DFT results

Crystal & Space group & System & Theory & Remark & Result \\
\hline
(0001) surface of fluorinated α-Al$_{2}$O$_{3}$, 10.2 F atoms/nm² & - & reaction Al(NMe2)* + 2 F* → Al vacancy + AlF2(NMe2)(g) at a top Al atom (originally bonded to 3 F and 3 O), with surface reconstruction, 1.37 nm² surface cell & ωB97M-V//r²SCAN+rVV10 & not checked against measurements; the starting site has a lower form; the surface has many rebuilt forms, and lower ones may exist & etch product desorption energy 5.49 eV \\
Sc + Sc system (two neutral atoms in free space) & - & b = 0 trajectory on the lowest electronic state found, as a function of relative translational energy & scalar-relativistic PBE0 & not checked against measurements & distance of closest approach at 1 eV 1.841 Å; distance of closest approach at 3 eV 1.686 Å; distance of closest approach at 10 eV 1.471 Å; distance of closest approach at 30 eV 1.227 Å; distance of closest approach at 100 eV 0.940 Å; distance of closest approach at 300 eV 0.711 Å \\
post-reactive complex for AlCl₃ + Al(CH₃)₃ → Al(CH₃)Cl₂ + Al(CH₃)₂Cl (ligand exchange, gas phase) & - & multiplicity = 1 & ωB97X-D3(BJ) & - & relative entropy at 298 K and 1 bar (vs. separated reactants) -162.6 J/(mol K); r_Cl–Al (extra reactant–reactant bond) 2.31 Å; bond order (Mayer) of the additional Cl···Al bonding interaction between the reactants 0.59; sum of Hirshfeld charges on the atoms of the first reactant 0.05 e \\
diamond-cubic Ge & Fd-3m & Li on Ge's site, charge -3, Li relaxed off the site, like an interstitial beside a vacancy, no free-carrier scattering, 1e20 defects/cm³ & PBEsol (partly with r²SCAN force constants) + T-matrix and Boltzmann transport & the same calculation in r2SCAN missed its lab check on dopants that give free carriers; rough, as its electronic state depends on the k-points; the host's gap nearly or wholly closes in this functional; rough, as a distortion around the defect is nearly unstable; the force constants are rough; sensitive to a small gap between the defect's levels & lattice thermal conductivity reduction at room temperature 64 %; thermal resistivity increment ΔW (300 K) 36 m K/kW \\
solid Sn(iPr-amd)2 & - & molecular crystal, space group Pbca, Z = 8 & r²SCAN-D4//rev-vdW-DF2 & the same calculation in rev-vdW-DF2 missed its lab check on differences between like compounds & E$_{sub}$ (no ZPE or thermal corrections) 112.9 kJ/mol; ΔH$_{sub}$(298 K) 108.8 kJ/mol; dispersion component (D4) of the static energy of sublimation 77.1 kJ/mol \\
Y–Gd co-doped polar o-phase Hf$_{0.5}$Zr$_{0.5}$O$_{2}$ (Pca2_1) with Y on 6.25% and Gd on 6.25% of cation sites, compensated by vacancies on 3.12% of O sites & - & fully relaxed (zero stress), one Hf$_{14}$Zr$_{14}$Y$_{2}$Gd$_{2}$O$_{62}$ SQS realization, single ferroelectric domain, Voigt axes 1 ∥ long lattice vector and 3 ∥ P counted from fluorite & HSE06 & not checked against measurements & stress-form piezoelectric constant (e33) -0.57 C/m2; stress-form piezoelectric constant (e31) -0.46 C/m2; stress-form piezoelectric constant (e32) -1.07 C/m2; stress-form piezoelectric constant (e15) 0.09 C/m2; stress-form piezoelectric constant (e24) 0.63 C/m2 \\
gas-phase ion-pair formation e⁻ + SiH2(NHMe2) → SiH2⁻ + HNMe2⁺ + e⁻ & - & - & ωB97M-V//ωB97X-D3(BJ) & not checked against measurements & thermochemical threshold E$_{th}$(0 K) 8.60 eV \\
the gas-phase dissociation Si(NHSiMe3) → Si + NHSiMe3 & - & - & CCSD(T)//ωB97X-D3(BJ) & not checked against measurements & ΔE$_{diss}$(0 K) 4.60 eV \\
aqueous species Co(C$_{3}$H$_{4}$N$_{2}$)(H$_{2}$O)$_{5}$²⁺ & - & octahedral, quartet, ligand bound by 1 ring N, protonated at ring N; ligand, in any protonation state: pyrazole & B3LYP-D4/C-PCM with no outer waters & - & highest ν$_{harm}$ 3830 cm⁻¹ \\
bare (001)-oriented monoclinic WO$_{3}$ surface & - & ordered monolayer of the amine C10H6F17N (R-NH2 → RNH2*, R = 1H,1H,2H,2H-perfluorodecyl), coverage 1.84 molecules nm⁻², 1 per surface cell & rev-vdW-DF2 & not checked against measurements & per-molecule reaction energy ΔE$_{r}$ (from the uncoated surface and gaseous reactant, ΔE$_{r}$ < 0 favorable) -2.26 eV; monolayer formation energy per unit area from the uncoated surface and the gas (negative if favourable) -4.2 eV/nm² \\
defect complex of Al_Zn and H near the interface of amorphous Al$_{2}$O$_{3}$ on amorphous InGaZn$_{4}$O$_{7}$ & - & 6.7 Å from interface 1 on the amorphous InGaZn$_{4}$O$_{7}$ side & HSE06 & one site in one model; not checked against measurements & binding energy (positive if bound) relative to interstitial H 6.9 Å into the amorphous InGaZn$_{4}$O$_{7}$, Fermi level at the VBM of amorphous InGaZn$_{4}$O$_{7}$ -0.29 eV; E$_{bind}$ (> 0 if bound) relative to interstitial H 6.9 Å into amorphous InGaZn$_{4}$O$_{7}$, E$_{F}$ at mid-gap (a-InGaZn$_{4}$O$_{7}$) -0.29 eV; hydrogen binding energy with respect to interstitial H 6.9 Å into amorphous InGaZn$_{4}$O$_{7}$ (positive = bound), Fermi level at the conduction-band minimum of amorphous InGaZn$_{4}$O$_{7}$ -0.29 eV \\
non-crystalline InGaZnO$_{4}$ & - & In atom (neighbours O at 2.11, 2.12, 2.20 and 2.24 Å; H at 1.78 Å; nearest metal Zn at 3.01 Å; 1.78 Å from the defect) at an O vacancy holding one H (charge -1; as H on metal; the missing O was bonded to 2 In and 1 Zn; nearest metals In at 2.0 Å, In at 2.1 Å, Zn at 2.4 Å, Ga at 2.8 Å and Ga at 2.9 Å) & HSE06 on r²SCAN geometries & such values missed their lab check, which had only other elements; a learned potential made the glass; metals trap two of the electrons, and in HSE06 such forms are almost never as stable as charge +1 & indium-115 quadrupolar coupling C_Q 318 MHz; EFG asymmetry parameter η 0.31 \\
baddeleyite-type hafnium oxide & - & bismuth incorporated on the hafnium sublattice, total magnetic moment 0 μB for q = +1 and 1 μB for q = 0 & DD-r²SCAN & one charge is never the lowest (negative U); such values missed their lab check & emission linewidth at 0 K for electron capture by the +1 charge state 0.66 eV \\
the first intermediate in the aqueous cleavage of the Ge-N bond of Ge(OH)3-NHGeH3 (a cluster model of germanium oxynitride) by OH⁻ & - & 3 further explicit waters, etchant at 1 mol/L, associative path; at this point: adduct & B3LYP-D4/C-PCM & - & Ge(central)–N(leaving) bond length 1.858 Å \\
first intermediate in the cleavage of the Si–Ge bond of the SiGe cluster model SiH$_{2}$(GeH$_{3}$)-GeH$_{3}$ by OH⁻ in water & - & 3 further explicit waters, etchant at 1 mol/L, associative path; at this point: adduct & B3LYP-D4/C-PCM & - & Si(central)–Ge(leaving) bond length 2.681 Å; internuclear separation R(Si–O) of the new bond 1.817 Å; angle between the newly bound group and the leaving group at the reaction center 179 degrees \\
Mn at the [1$\bar{1}$0]-tilt Σ3 (112) coherent twin boundary in body-centered cubic Mo & - & taking the place of molybdenum atoms, 8.22 solute atoms per square nanometre & r2SCAN & the solute changed the boundary's structure & shortest Mn-Mo contact 2.65 Å; shortest Mn–Mn interatomic distance 2.73 Å; QTAIM (Bader) atomic charge of the Mn solute 0.25 e; GB expansion along the plane normal, referenced to the clean GB -0.10 Å; magnetic moment of the Mn solute 3.48 μB \\